DFT results

With LDA on r²SCAN+rVV10 geometries, we obtain for a free-standing (111) film of 5 cation layers cut from monoclinic (P21/c) HfO2 (with 1 HCl taken up on each face per 49 Å² cell) (remark: not checked against measurements) a surface energy σ (mean of both faces, relative to the crystal and free HCl at 0 K) of 0.91 J m-2, an energy above the monoclinic bulk (space group P21/c), with HCl referenced to the free molecule at 0 K of 276.7 meV per cation and an average adsorption energy E_ads per HCl molecule, referenced to the clean slab (negative if favourable) of -2.219 eV.